reaction SiH3N(CH3)2* → SiH2N(CH3)2* + H* on Si-terminated PtSi(011) (axes b < a < c) precovered with 3.8 CH3 per nm², periodic surface cell of 1.58 square nanometres by harmonic transition-state theory on optB88-vdW//rev-vdW-DF2 (remark: the same calculation in rev-vdW-DF2 missed its lab check on clean surfaces' barriers; any barrier to entering the layer is left out; may be too fast, as any rise to the separated fragments isn't counted) → log10(reaction probability per collision from the gas) at 300 °C, site blocking by the layer ignored -1.1